Relaxed structures from a DFT study of As on Ga's site near the interface of Al2O3 on As-terminated In0.5Ga0.5As(001)

They can include metastable forms and reference structures, such as a clean host or a free molecule. Learned potentials proposed many of the starting structures, and made any amorphous part.

A periodic cell (Al58As57Ga23H4In24O81, charge +2), relaxed in r2SCAN:
247
Lattice="11.849 0 0 0 11.7451 0 -0.5169 -0.4714 31.2563" pbc="T T T"
As 4.057 4.71 0.139
As 7.919 2.049 0.204
As 0.593 6.542 0.207
As 8.263 7.744 0.197
As 0.918 0.743 0.283
As 10.631 4.831 0.29
H 5.159 5.737 0.349
As 9.711 9.718 0.564
As 3.741 9.546 0.908
In 0.034 2.884 1.535
In 5.614 2.961 1.542
In 6.179 8.815 1.468
Ga 8.583 0.001 1.627
Ga 2.436 5.783 1.669
Ga 9.139 5.967 1.844
In 11.749 8.567 1.814
Ga 2.549 11.621 1.841
As 3.841 7.654 2.605
As 7.337 4.511 2.902
As 10.109 1.43 3.003
As 4.136 1.374 3.059
As 7.369 10.276 3.242
As 1.42 4.275 3.288
As 1.243 10.219 3.34
As 10.214 7.324 3.511
As 7.893 2.172 3.775
Ga 2.856 2.842 4.622
Ga 2.712 8.771 4.642
In 5.657 -0.064 4.693
Ga 8.766 8.84 4.745
In 11.56 0.069 4.771
In 11.658 5.637 4.913
In 6.053 5.705 4.851
As 7.357 1.426 6.098
As 1.453 1.473 6.143
As 9.885 4.191 6.09
As 4.179 4.386 6.065
As 1.479 7.245 6.129
As 4.099 10.181 6.13
As 7.422 7.392 6.221
As 10.101 10.255 6.231
Ga 2.783 -0.043 7.611
In 5.8 2.972 7.629
In 11.645 2.993 7.589
Ga 2.831 5.843 7.626
Ga 8.865 5.793 7.624
In -0.093 8.742 7.642
Ga 8.781 -0.011 7.669
In 5.737 8.8 7.67
As 4.201 1.423 9.042
As 10.14 1.44 9.087
As 1.467 4.371 9.061
As 7.396 4.413 9.098
As 4.186 7.263 9.092
As 10.107 7.324 9.108
As 1.467 10.237 9.105
As 7.363 10.289 9.084
Ga 2.825 2.899 10.524
Ga 8.75 2.894 10.531
In -0.151 -0.051 10.58
In 5.787 -0.016 10.607
In -0.171 5.796 10.564
In 5.75 5.809 10.612
Ga 2.813 8.715 10.559
Ga 8.737 8.806 10.578
As 1.438 1.472 11.986
As 7.401 1.491 12.031
As 10.112 4.289 12.039
As 1.408 7.264 12.012
As 7.351 7.313 12.013
As 4.225 10.144 11.985
As 4.161 4.312 12.065
As 10.114 10.246 12.06
Ga 2.824 -0.082 13.307
Ga 8.695 5.784 13.415
Ga 8.787 0.052 13.499
Ga 2.702 5.747 13.489
In -0.161 8.72 13.535
In -0.137 2.864 13.602
In 5.822 2.91 13.582
In 5.786 8.718 13.605
As 4.163 1.308 14.796
As 1.464 10.321 14.82
As 4.041 7.185 14.93
As 10.001 7.198 14.894
As 7.444 10.334 14.903
As 10.158 1.407 15.141
As 1.413 4.32 15.139
As 7.349 4.489 15.062
Ga 8.809 8.84 16.336
Ga 2.871 8.913 16.284
In 5.641 -0.151 16.377
Ga 2.798 2.587 16.408
Ga 8.724 2.987 16.47
In 11.546 5.829 16.513
In -0.069 -0.178 16.617
In 5.53 5.772 16.584
As 0.786 8.024 17.506
As 6.609 8.008 17.523
H 8.439 0.372 17.714
As 7.334 1.413 17.745
As 2.139 0.644 17.784
As 4.563 3.566 17.763
As 10.675 9.518 17.942
As 4.703 9.645 17.878
As 9.999 4.517 18.25
H 1.13 7.756 18.957
Al 2.987 3.947 19.449
O 9.555 -0.27 19.74
O 1.381 4.645 19.782
O 6.851 5.874 19.837
Al -0.185 3.72 19.884
Al 6.891 7.813 19.924
O -0.025 1.929 19.978
Al 8.611 5.685 19.971
Al 1.562 1.037 20.091
Al 7.439 1.728 20.176
O 6.902 9.574 20.227
O 4.448 0.323 20.334
O 8.756 7.457 20.39
Al 10.372 1.018 20.486
O 9.113 2.308 20.521
Al 8.283 10.643 20.522
O 3.791 5.134 20.597
Al 5.563 10.78 20.591
O 2.724 2.494 20.687
O 6.067 2.771 20.709
Al 4.476 1.933 20.776
O 7.069 0.147 20.913
Al 5.447 5.714 20.891
Al 2.096 5.807 21.082
O 5.418 7.477 21.11
O 1.136 -0.154 21.283
O 2.586 7.483 21.453
O 11.13 3.824 21.619
O 8.715 4.92 21.598
Al 9.822 8.215 21.649
O 0.348 6.345 21.665
O -0.327 8.859 21.845
O 9.104 9.841 21.875
Al 9.316 3.29 22.017
Al 4.103 8.276 22.032
O 4.686 9.994 22.012
O 10.479 0.693 22.27
O 6.215 5.09 22.425
Al 1.031 7.812 22.442
Al 0.646 10.362 22.36
O 4.399 2.599 22.519
Al 6.157 3.288 22.465
O 1.971 4.73 22.543
O 7.772 2.515 22.644
Al 2.688 3.149 22.708
Al 0.17 4.934 22.682
Al 7.9 5.853 22.916
O 9.246 7.126 22.971
O 1.904 9.356 23.07
Al 9.737 10.84 23.181
Al 11.397 1.803 23.322
O 1.223 2.374 23.296
Al 4.764 10.923 23.567
O 5.875 0.683 23.743
O 10.078 2.949 23.683
O 4.056 7.674 23.748
O 11.395 10.677 23.812
O 8.452 -0.033 23.987
Al 7.459 1.425 23.995
O 3.509 0.444 24.132
O 1.138 7.302 24.18
O 6.091 3.095 24.326
O 7.064 7.003 24.259
Al 4.613 1.876 24.416
O 8.284 4.81 24.386
O 11.422 5.118 24.377
O 6.095 9.937 24.364
O 9.038 9.386 24.547
O 3.198 3.22 24.62
Al 8.795 7.669 24.605
Al 2.538 8.526 24.599
Al 5.365 7.146 24.796
Al 9.92 4.242 24.904
O 3.742 9.908 24.883
Al 7.686 10.391 24.919
O -0.04 1.329 24.993
Al 6.635 4.595 25.089
Al 1.521 2.312 25.198
O 5.061 5.439 25.271
Al -0.134 -0.356 25.386
Al 0.713 6.086 25.415
Al 2.992 -0.372 25.689
O 7.913 1.607 25.784
Al 3.543 4.557 25.783
O 9.63 6.923 25.907
O 2.393 5.829 25.968
Al 5.295 9.803 25.993
O 1.331 10.648 25.969
O 4.941 1.828 26.246
O 2.434 1.216 26.3
O 0.976 3.563 26.272
O 5.316 8.049 26.348
O 2.214 8.35 26.384
O 10.357 0 26.515
O 9.833 3.406 26.454
Al 9.536 1.616 26.583
O 7.089 10.239 26.574
Al 6.551 2.259 26.708
O 6.778 4.03 26.735
O 4.339 10.97 26.971
O 0.234 6.616 27.13
Al 10.345 7.647 27.312
O 11.156 9.225 27.329
O 3.554 3.754 27.41
Al 1.144 9.471 27.399
Al 3.525 1.937 27.506
Al 2.193 6.892 27.507
Al 1.102 3.525 27.998
Al 10.684 10.823 28.025
Al 5.204 7.545 28.062
O 3.861 6.43 28.244
O 8.513 8.37 28.171
Al 7.738 9.947 28.193
Al 9.685 3.646 28.299
Al 6.733 4.767 28.327
O 6.891 1.907 28.373
O 9.386 1.862 28.372
O 6.602 6.523 28.431
O 0.537 11.051 28.456
O 11.35 4.071 28.632
O 1.743 5.17 28.65
O 1.887 2.035 28.664
O 8.43 4.825 28.75
O 1.801 8.348 28.749
O 9.073 11.04 28.722
Al 4.757 11.101 28.714
O 10.229 6.695 28.818
O 4.447 1.225 28.901
Al 3.616 4.778 28.926
Al -0.054 5.797 28.93
O 4.699 9.014 28.922
Al 8.406 6.772 29.033
O 6.568 11.033 29.028
Al 8.016 0.738 29.174
O 5.424 4.003 29.212
Al 1.618 0.383 29.431
O 3.034 10.908 29.44
Al 5.678 2.257 29.643
Al 3.071 9.123 29.701
H 9.616 9.423 30.388

A periodic cell (Al58As57Ga23H4In24O81, charge +1, net moment 1 μB), relaxed in r2SCAN:
247
Lattice="11.849 0 0 0 11.7451 0 -0.5169 -0.4714 31.2563" pbc="T T T"
As 7.917 2.037 0.219
As 4.077 4.703 0.167
As 0.928 0.755 0.252
As 8.135 7.668 0.26
As 10.681 4.872 0.378
H 5.179 5.734 0.358
As 0.691 6.543 0.449
As 9.606 9.633 0.592
As 3.989 9.926 0.646
In 0.016 2.84 1.556
In 5.676 2.979 1.614
Ga 8.527 11.685 1.632
In 5.969 8.612 1.698
Ga 2.626 11.668 1.753
Ga 2.583 5.695 1.882
Ga 9.093 5.958 1.89
In 11.688 8.608 1.897
As 10.122 1.32 2.996
As 7.368 4.476 3.04
As 4.149 1.383 3.095
As 4.148 7.215 3.135
As 1.422 10.14 3.286
As 7.328 10.206 3.257
As 1.401 4.17 3.357
As 10.192 7.298 3.565
As 7.926 2.122 3.804
Ga 2.858 2.784 4.716
In 5.765 5.799 4.723
Ga 2.817 8.666 4.706
In 5.658 11.641 4.704
In 11.646 11.669 4.716
Ga 8.705 8.778 4.8
In 11.661 5.606 4.935
As 7.367 1.365 6.124
As 9.891 4.143 6.1
As 1.436 1.377 6.173
As 4.192 4.285 6.16
As 1.479 7.2 6.173
As 7.355 7.264 6.2
As 4.125 10.15 6.184
As 10.114 10.198 6.221
In 11.646 2.933 7.589
Ga 8.824 5.748 7.601
Ga 2.83 5.763 7.644
Ga 2.781 -0.103 7.65
Ga 8.802 -0.064 7.663
In 5.814 2.893 7.664
In -0.113 8.687 7.662
In 5.77 8.729 7.679
As 4.206 1.356 9.081
As 10.14 1.394 9.1
As 1.456 4.308 9.085
As 7.398 4.361 9.118
As 4.18 7.216 9.1
As 10.085 7.258 9.112
As 1.458 10.174 9.131
As 7.383 10.235 9.093
Ga 2.828 2.846 10.537
Ga 8.752 2.85 10.54
In -0.151 -0.095 10.586
In 5.797 -0.084 10.618
In 11.666 5.744 10.563
In 5.747 5.766 10.61
Ga 2.813 8.657 10.57
Ga 8.741 8.755 10.582
As 1.437 1.424 12.001
As 7.401 1.444 12.039
As 1.401 7.208 12.02
As 7.347 7.27 12.022
As 4.225 10.09 12.002
As 10.11 4.244 12.056
As 4.16 4.272 12.074
As 10.114 10.204 12.069
Ga 2.827 -0.126 13.314
Ga 8.693 5.745 13.417
Ga 8.791 0.014 13.502
Ga 2.701 5.703 13.495
In -0.158 8.682 13.532
In -0.135 2.822 13.609
In 5.823 2.872 13.578
In 5.787 8.671 13.616
As 4.165 1.273 14.8
As 1.462 10.281 14.827
As 4.037 7.143 14.942
As 10 7.168 14.891
As 7.446 10.3 14.906
As 1.415 4.279 15.148
As 7.346 4.453 15.064
As 10.158 1.371 15.151
Ga 8.814 8.809 16.335
Ga 2.872 8.879 16.287
In 5.646 -0.183 16.375
Ga 2.8 2.548 16.412
Ga 8.723 2.957 16.468
In 11.549 5.803 16.501
In -0.066 -0.21 16.623
In 5.538 5.74 16.59
As 0.785 7.991 17.512
As 6.608 7.989 17.516
H 8.438 0.348 17.727
As 7.333 1.388 17.75
As 2.143 0.61 17.791
As 4.57 3.529 17.768
As 10.676 9.486 17.946
As 4.697 9.622 17.876
As 9.989 4.514 18.238
H 1.122 7.71 18.963
Al 2.991 3.952 19.434
O 9.576 -0.262 19.735
O 1.387 4.656 19.748
O 6.862 5.886 19.821
Al -0.182 3.73 19.853
Al 6.904 7.831 19.911
O -0.019 1.941 19.962
Al 8.62 5.699 19.962
Al 1.563 1.046 20.085
Al 7.447 1.738 20.175
O 6.919 9.597 20.205
O 4.479 0.349 20.318
O 8.761 7.471 20.396
Al 10.382 1.031 20.485
O 9.118 2.319 20.51
Al 8.302 10.658 20.519
O 3.799 5.154 20.567
Al 5.587 10.805 20.592
O 2.723 2.504 20.677
O 6.082 2.793 20.698
Al 4.486 1.963 20.752
O 7.091 0.161 20.925
Al 5.457 5.733 20.872
Al 2.106 5.834 21.041
O 5.434 7.499 21.086
O 1.138 -0.133 21.285
O 2.609 7.509 21.416
O 11.127 3.849 21.579
O 8.725 4.944 21.591
O 0.361 6.383 21.601
Al 9.833 8.233 21.651
O -0.321 8.884 21.851
O 9.111 9.856 21.876
Al 9.318 3.308 22
Al 4.123 8.302 22.007
O 4.703 10.021 22
O 10.483 0.714 22.266
O 6.225 5.118 22.404
Al 1.058 7.837 22.405
Al 0.645 10.388 22.369
O 4.404 2.638 22.497
Al 6.165 3.317 22.452
O 1.958 4.746 22.498
O 7.778 2.536 22.633
Al 0.159 4.976 22.617
Al 2.686 3.171 22.688
Al 7.912 5.887 22.905
O 9.276 7.147 22.981
O 1.909 9.378 23.055
Al 9.729 10.84 23.205
Al 11.394 1.821 23.323
O 1.224 2.389 23.29
Al 4.772 10.956 23.561
O 5.873 0.722 23.739
O 10.081 2.974 23.659
O 4.083 7.7 23.717
O 11.402 10.723 23.819
O 8.455 0 23.996
Al 7.456 1.456 23.993
O 3.513 0.489 24.105
O 1.216 7.268 24.109
O 7.078 7.044 24.22
O 6.101 3.129 24.307
O 11.419 5.148 24.306
Al 4.613 1.922 24.406
O 8.298 4.838 24.369
O 6.112 9.98 24.355
O 9.046 9.419 24.531
O 3.201 3.276 24.597
Al 8.796 7.699 24.613
Al 2.562 8.537 24.574
Al 5.383 7.168 24.77
Al 9.936 4.269 24.876
O 3.745 9.944 24.852
Al 7.696 10.424 24.941
O -0.061 1.396 25.017
Al 6.666 4.611 25.088
Al 1.513 2.382 25.18
O 5.104 5.462 25.256
Al 0.812 6.016 25.323
Al -0.142 -0.298 25.394
Al 2.997 -0.319 25.659
O 7.888 1.637 25.789
Al 3.594 4.591 25.779
O 2.481 5.886 25.939
O 9.547 6.944 25.957
Al 5.298 9.83 25.975
O 1.333 10.722 25.959
O 4.919 1.939 26.243
O 0.969 3.696 26.205
O 2.429 1.286 26.265
O 5.316 8.07 26.309
O 9.847 3.43 26.426
O 2.22 8.418 26.351
O 10.304 0.002 26.477
Al 9.52 1.636 26.57
O 7.086 10.245 26.583
Al 6.539 2.302 26.728
O 6.805 4.064 26.735
O 0.29 6.658 26.915
O 4.388 11.084 26.877
Al 10.585 7.512 27.219
O 11.134 9.209 27.276
O 3.496 3.827 27.428
Al 1.121 9.529 27.359
Al 3.486 2.009 27.504
Al 2.141 6.943 27.471
Al 1.087 3.634 27.948
Al 5.203 7.583 28.031
Al 10.597 10.786 27.981
Al 7.655 10.001 28.248
O 9.362 1.904 28.347
Al 9.677 3.679 28.264
Al 6.739 4.798 28.333
O 3.825 6.502 28.254
O 6.873 1.995 28.401
O 6.577 6.535 28.41
O 8.342 8.442 28.391
O 0.428 11.094 28.406
O 1.821 2.106 28.597
Al 4.728 11.203 28.633
O 11.335 4.081 28.656
O 1.673 5.262 28.679
O 1.752 8.402 28.705
O 9.023 11.087 28.714
O 8.448 4.87 28.751
O 10.309 6.733 28.813
O 4.684 9.111 28.786
O 4.417 1.309 28.888
Al 3.603 4.856 28.947
O 6.515 11.154 29.005
Al 8.413 6.817 29.052
Al 7.988 0.792 29.174
O 5.4 4.063 29.206
O 2.941 11.002 29.172
Al 1.526 0.444 29.335
Al -0.1 5.717 29.295
Al 3.05 9.243 29.559
Al 5.645 2.319 29.671
H 9.517 9.328 30.416

A periodic cell (Al58As57Ga23H4In24O81), relaxed in r2SCAN:
247
Lattice="11.849 0 0 0 11.7451 0 -0.5169 -0.4714 31.2563" pbc="T T T"
As 0.922 0.75 0.246
As 7.943 2.072 0.224
As 4.111 4.724 0.171
As 8.123 7.8 0.223
H 5.204 5.764 0.349
As 10.627 4.884 0.396
As 0.665 6.529 0.492
As 3.479 9.386 0.632
As 9.617 9.745 0.627
In 11.808 2.819 1.536
In 5.799 8.723 1.546
Ga 2.676 11.502 1.607
Ga 8.464 0.021 1.705
In 5.764 3.089 1.727
Ga 8.893 5.959 1.815
Ga 2.624 5.732 1.883
In 11.686 8.625 1.887
As 4.142 1.355 2.984
As 10.123 1.32 3.085
As 7.545 4.354 3.116
As 4.204 7.179 3.171
As 7.287 10.15 3.206
As 1.454 4.105 3.29
As 1.454 10.098 3.288
As 10.112 7.269 3.47
In 5.819 5.664 4.556
In 5.655 11.643 4.566
Ga 2.881 2.707 4.69
In 11.722 5.639 4.7
Ga 2.843 8.605 4.677
In 11.66 11.545 4.675
Ga 8.688 8.723 4.795
As 9.519 1.985 5.427
As 1.442 1.293 6.141
As 4.227 4.227 6.114
As 7.264 7.215 6.144
As 4.152 10.156 6.144
As 7.306 1.227 6.206
As 10.051 4.284 6.227
As 1.462 7.145 6.16
As 10.069 10.149 6.231
Ga 2.836 5.679 7.583
Ga 8.617 5.792 7.641
In 11.698 8.623 7.629
In 5.722 8.685 7.645
Ga 2.785 11.585 7.627
In -0.116 2.793 7.663
In 5.768 2.822 7.666
Ga 8.678 11.536 7.72
As 4.185 1.286 9.104
As 10.085 1.309 9.088
As 1.482 4.266 9.108
As 7.351 4.281 9.137
As 4.142 7.16 9.072
As 10.067 7.177 9.105
As 1.435 10.112 9.103
As 7.33 10.091 9.167
Ga 8.754 2.789 10.545
Ga 2.782 8.601 10.55
In -0.17 -0.157 10.564
In 5.771 -0.153 10.636
Ga 2.824 2.778 10.556
In 5.706 5.727 10.597
In 11.653 5.676 10.562
Ga 8.717 8.654 10.612
As 1.41 1.362 12.002
As 7.384 1.391 12.039
As 1.379 7.155 12.017
As 7.317 7.189 12.045
As 4.189 10.027 12.008
As 4.146 4.223 12.084
As 10.098 4.186 12.066
As 10.098 10.145 12.062
Ga 2.804 -0.179 13.319
Ga 8.675 5.68 13.429
Ga 8.778 -0.037 13.495
Ga 2.683 5.654 13.496
In -0.171 8.637 13.525
In -0.146 2.765 13.617
In 5.815 2.826 13.581
In 5.763 8.624 13.618
As 4.149 1.231 14.797
As 1.436 10.236 14.833
As 4.014 7.097 14.947
As 9.982 7.126 14.883
As 7.426 10.261 14.901
As 7.335 4.402 15.079
As 10.14 1.323 15.159
As 1.399 4.234 15.153
Ga 2.858 8.845 16.284
Ga 8.794 8.767 16.324
In 5.635 -0.214 16.378
Ga 2.791 2.505 16.417
Ga 8.712 2.913 16.483
In 11.535 5.773 16.494
In -0.082 -0.249 16.633
In 5.527 5.707 16.592
As 0.764 7.96 17.515
As 6.59 7.966 17.511
H 8.424 0.311 17.75
As 2.129 0.57 17.794
As 7.322 1.354 17.774
As 4.564 3.501 17.765
As 10.649 9.448 17.941
As 4.672 9.592 17.868
As 9.982 4.509 18.245
H 1.089 7.67 18.967
Al 3.002 3.966 19.433
O 9.614 -0.235 19.738
O 1.401 4.679 19.74
O 6.874 5.905 19.82
Al -0.17 3.76 19.858
Al 6.918 7.857 19.905
O -0.004 1.974 19.957
Al 8.629 5.719 19.968
Al 1.572 1.072 20.079
Al 7.465 1.758 20.2
O 6.942 9.631 20.178
O 4.531 0.375 20.305
O 8.771 7.495 20.393
Al 10.405 1.062 20.497
O 9.135 2.346 20.519
O 3.816 5.181 20.547
Al 8.337 10.681 20.512
O 2.739 2.513 20.638
Al 5.632 10.841 20.621
Al 4.497 1.989 20.746
O 6.1 2.814 20.701
Al 5.47 5.763 20.87
O 7.134 0.179 20.957
Al 2.126 5.86 21.028
O 5.452 7.531 21.079
O 1.14 -0.1 21.282
O 2.632 7.537 21.394
O 11.143 3.881 21.584
O 8.737 4.971 21.598
O 0.382 6.408 21.585
Al 9.848 8.256 21.65
O -0.305 8.91 21.833
O 9.13 9.88 21.874
Al 9.334 3.338 22.013
Al 4.14 8.336 22.001
O 4.732 10.053 22.004
O 10.499 0.753 22.276
O 6.234 5.147 22.398
Al 1.08 7.87 22.377
Al 0.651 10.419 22.366
O 4.409 2.676 22.485
Al 6.175 3.346 22.455
O 1.985 4.783 22.489
O 7.791 2.565 22.638
Al 0.183 5.008 22.619
Al 2.711 3.219 22.74
Al 7.92 5.915 22.913
O 9.289 7.175 22.979
O 1.935 9.413 23.023
Al 9.734 10.861 23.215
Al 11.409 1.861 23.332
O 1.236 2.441 23.299
Al 4.788 10.992 23.569
O 5.886 0.759 23.738
O 10.097 3.016 23.671
O 4.101 7.731 23.705
O 11.409 10.736 23.815
O 8.468 0.035 24.002
Al 7.469 1.493 24.008
O 3.528 0.53 24.107
O 1.232 7.311 24.075
O 7.089 7.08 24.212
O 6.11 3.164 24.303
O 11.44 5.186 24.304
Al 4.632 1.954 24.428
O 8.306 4.868 24.376
O 6.129 10.018 24.356
O 9.055 9.451 24.522
O 3.221 3.311 24.605
Al 8.809 7.728 24.614
Al 2.581 8.578 24.553
Al 5.394 7.197 24.771
O 3.763 9.982 24.839
Al 9.953 4.314 24.896
Al 7.71 10.458 24.948
O -0.034 1.407 25.006
Al 6.676 4.634 25.103
Al 1.52 2.4 25.202
O 5.115 5.492 25.257
Al 0.815 6.095 25.307
Al -0.135 -0.28 25.394
Al 3.016 -0.285 25.664
O 7.891 1.674 25.801
Al 3.601 4.626 25.798
O 2.473 5.909 25.924
O 9.571 6.964 25.943
O 1.353 10.75 25.933
Al 5.316 9.86 25.98
O 0.971 3.696 26.226
O 2.454 1.314 26.274
O 4.936 1.98 26.253
O 5.326 8.101 26.303
O 2.236 8.444 26.312
O 9.853 3.466 26.44
O 10.311 0.044 26.471
Al 9.523 1.675 26.591
O 7.103 10.268 26.583
O 6.815 4.097 26.748
Al 6.551 2.333 26.764
O 0.294 6.72 26.885
O 4.41 11.121 26.869
Al 10.582 7.554 27.231
O 11.145 9.254 27.247
Al 1.136 9.558 27.334
O 3.501 3.862 27.439
Al 3.494 2.042 27.531
Al 2.137 6.983 27.466
Al 1.096 3.666 27.965
Al 5.2 7.625 28.036
Al 10.616 10.822 27.978
O 3.831 6.531 28.232
Al 7.687 10.02 28.244
Al 9.686 3.713 28.297
Al 6.751 4.854 28.343
O 8.419 8.468 28.33
O 9.375 1.937 28.361
O 6.893 2.024 28.428
O 6.587 6.591 28.412
O 0.452 11.133 28.376
O 1.84 2.137 28.61
Al 4.744 11.223 28.637
O 11.348 4.106 28.674
O 1.671 5.307 28.681
O 1.766 8.448 28.654
O 9.043 11.117 28.708
O 8.46 4.921 28.752
O 10.342 6.761 28.824
O 4.692 9.164 28.767
O 4.446 1.342 28.892
Al 3.61 4.898 28.963
O 6.539 11.168 29.001
Al 8.44 6.872 29.078
Al 7.998 0.808 29.204
O 5.418 4.102 29.204
O 2.962 11.046 29.172
Al 1.537 0.466 29.344
Al -0.095 5.731 29.35
Al 3.052 9.282 29.574
Al 5.659 2.358 29.702
H 9.55 9.487 30.463

A periodic cell (Al58As57Ga23H4In24O81, charge -2), relaxed in r2SCAN:
247
Lattice="11.849 0 0 0 11.7451 0 -0.5169 -0.4714 31.2563" pbc="T T T"
As 3.94 4.679 0.031
As 8.184 7.698 0.248
As 1.059 0.603 0.26
As 8.784 1.679 0.413
As 10.662 4.718 0.386
H 5.241 5.369 0.382
As 0.648 6.408 0.485
As 3.583 9.354 0.61
As 9.759 9.549 0.671
In 6.304 2.469 1.164
In 11.781 2.572 1.522
In 5.879 8.66 1.57
Ga 2.866 11.483 1.647
Ga 2.648 5.638 1.824
Ga 9.042 5.893 1.806
In -0.018 8.51 1.915
Ga 8.785 11.529 1.863
As 4.433 1.29 2.921
As 7.407 4.294 2.909
As 4.257 7.085 3.148
As 1.477 4.009 3.245
As 10.286 1.194 3.323
As 1.526 10.082 3.308
As 7.349 10.067 3.274
As 10.233 7.167 3.513
As 9.604 3.508 3.841
Ga 3.05 2.675 4.532
In 5.805 5.572 4.634
In 5.837 -0.071 4.72
Ga 2.939 8.576 4.666
In 0.014 5.564 4.813
Ga 8.762 8.64 4.767
In -0.051 11.468 4.884
As 1.651 1.25 6.14
As 7.571 1.349 6.064
As 7.357 7.109 6.137
As 4.25 10.093 6.137
As 4.288 4.084 6.17
As 10.106 4.177 6.235
As 1.585 7.127 6.184
As 10.102 10.053 6.282
In -0.079 2.617 7.574
In 5.893 2.565 7.599
Ga 2.893 5.592 7.586
Ga 8.692 5.681 7.643
In -0.103 8.536 7.645
In 5.791 8.595 7.621
Ga 2.897 11.501 7.65
Ga 8.643 11.559 7.606
As 10.112 1.221 9.067
As 1.464 4.171 9.055
As 7.357 4.183 9.107
As 4.196 7.088 9.078
As 10.098 7.107 9.126
As 1.482 10.048 9.109
As 7.386 10.05 9.127
As 4.225 1.232 9.151
Ga 2.825 2.722 10.535
Ga 8.791 2.743 10.504
In -0.164 5.596 10.547
Ga 2.827 8.537 10.54
In -0.14 11.527 10.545
In 5.753 5.642 10.58
Ga 8.743 8.613 10.586
In 5.82 11.513 10.619
As 1.421 1.309 12.006
As 7.424 1.336 12.024
As 1.407 7.089 12.01
As 7.34 7.14 12.033
As 4.217 9.976 12.016
As 10.117 4.129 12.07
As 4.151 4.173 12.075
As 10.121 10.098 12.061
Ga 2.823 11.521 13.312
Ga 8.693 5.637 13.415
Ga 8.805 -0.078 13.487
In 5.831 2.769 13.545
Ga 2.703 5.602 13.496
In -0.148 8.582 13.501
In -0.134 2.713 13.616
In 5.785 8.566 13.608
As 4.158 1.197 14.799
As 1.443 10.193 14.828
As 9.994 7.089 14.877
As 7.444 10.219 14.894
As 4.024 7.054 14.954
As 7.332 4.362 15.064
As 10.144 1.29 15.176
As 1.404 4.188 15.164
Ga 8.809 8.733 16.319
Ga 2.865 8.809 16.275
Ga 2.793 2.46 16.426
In 5.65 11.492 16.359
Ga 8.705 2.888 16.477
In 11.537 5.74 16.492
In 5.543 5.671 16.594
In -0.076 11.458 16.628
As 0.767 7.929 17.52
As 6.591 7.948 17.513
H 8.411 0.303 17.772
As 2.117 0.538 17.817
As 7.305 1.341 17.776
As 4.543 3.482 17.794
As 10.653 9.415 17.946
As 4.667 9.571 17.861
As 9.942 4.53 18.256
H 1.089 7.637 18.973
Al 2.964 3.993 19.428
O 9.595 -0.217 19.746
O 1.364 4.707 19.73
O 6.848 5.931 19.835
O -0.041 2.001 19.949
Al -0.209 3.788 19.856
Al 6.89 7.885 19.909
Al 8.601 5.748 19.992
Al 1.534 1.096 20.083
Al 7.433 1.778 20.196
O 6.915 9.662 20.179
O 4.516 0.413 20.306
O 8.738 7.529 20.409
Al 10.371 1.09 20.502
O 9.096 2.37 20.528
O 3.779 5.221 20.53
Al 8.31 10.71 20.519
O 2.698 2.539 20.624
Al 5.608 10.875 20.631
Al 4.47 2.038 20.719
O 6.087 2.846 20.7
Al 5.434 5.795 20.873
O 7.11 0.206 20.968
Al 2.088 5.902 21.011
O 5.416 7.565 21.073
O 1.087 -0.063 21.296
O 2.597 7.58 21.381
O 11.104 3.909 21.58
O 8.702 5.006 21.625
O 0.344 6.447 21.558
Al 9.804 8.297 21.67
O -0.351 8.947 21.834
O 9.087 9.925 21.896
Al 9.286 3.362 22.025
Al 4.106 8.371 21.999
O 4.698 10.09 22.006
O 10.457 0.795 22.28
O 6.189 5.179 22.398
Al 1.042 7.909 22.361
Al 0.591 10.457 22.383
O 4.376 2.733 22.457
Al 6.139 3.377 22.457
O 1.948 4.831 22.473
Al 0.14 5.051 22.601
O 7.753 2.597 22.667
Al 2.686 3.271 22.736
Al 7.87 5.95 22.942
O 9.249 7.218 22.995
O 1.885 9.451 23.018
Al 9.666 10.913 23.25
Al 11.375 1.908 23.321
O 1.199 2.506 23.275
Al 4.745 11.039 23.574
O 10.057 3.052 23.673
O 4.063 7.758 23.697
O 5.834 0.806 23.759
O 11.349 10.775 23.829
O 8.425 0.122 24.049
O 1.197 7.332 24.044
O 3.485 0.583 24.099
Al 7.392 1.569 24.078
O 7.041 7.147 24.176
O 6.074 3.188 24.302
O 11.371 5.238 24.272
O 8.25 4.905 24.409
O 6.089 10.081 24.361
Al 4.592 2 24.471
Al 2.534 8.61 24.547
O 8.988 9.524 24.524
O 3.195 3.369 24.593
Al 8.74 7.799 24.613
Al 5.357 7.215 24.762
O 3.713 10.024 24.822
Al 9.913 4.34 24.901
O -0.048 1.45 24.979
Al 7.653 10.537 24.984
Al 1.473 2.466 25.174
Al 6.646 4.607 25.17
O 5.107 5.511 25.283
Al 0.781 6.103 25.277
Al -0.182 -0.22 25.403
Al 2.966 -0.233 25.652
Al 3.558 4.682 25.808
O 7.76 1.676 25.91
O 2.451 5.984 25.877
O 1.31 10.815 25.929
O 9.473 7.049 25.96
Al 5.262 9.898 25.979
O 2.406 1.383 26.236
O 0.909 3.8 26.152
O 4.885 2.082 26.296
O 5.287 8.138 26.271
O 2.176 8.513 26.297
O 9.792 3.488 26.437
O 10.262 0.118 26.465
Al 9.418 1.711 26.637
O 7.034 10.301 26.604
O 6.796 4.087 26.81
O 0.237 6.791 26.804
O 4.372 11.192 26.833
Al 6.47 2.336 26.976
Al 10.55 7.606 27.203
O 11.091 9.314 27.227
Al 1.087 9.631 27.34
O 3.337 3.937 27.444
Al 2.071 7.049 27.441
Al 3.384 2.121 27.526
Al 1.071 3.765 27.908
Al 5.168 7.675 28.008
Al 10.551 10.873 27.972
O 3.771 6.623 28.168
Al 9.639 3.761 28.327
Al 7.612 10.089 28.277
O 9.27 2.006 28.379
Al 6.701 4.906 28.377
O 6.549 6.645 28.391
O 8.331 8.539 28.398
O 0.389 11.196 28.351
O 1.728 2.187 28.558
O 11.31 4.173 28.625
O 1.579 5.449 28.604
O 1.714 8.509 28.643
Al 4.68 11.303 28.613
O 6.775 2.131 28.691
O 4.668 9.225 28.71
O 8.976 11.176 28.668
O 4.33 1.402 28.843
O 8.42 4.984 28.763
O 10.313 6.825 28.798
Al 3.526 5.041 28.985
O 6.466 11.257 29.019
O 5.281 4.236 29.13
Al 8.405 6.921 29.083
O 2.909 11.066 29.116
Al 1.498 0.507 29.335
Al 7.942 0.852 29.325
Al -0.14 5.787 29.348
Al 3.034 9.312 29.555
Al 5.336 2.531 29.825
H 9.592 9.434 30.507
